Compound, Space group, Theory, Average volume per atom [Å^3/atom]
EuAgRb2Cl6, "Fm-3m, cubic", r2SCAN+rVV10, 29.9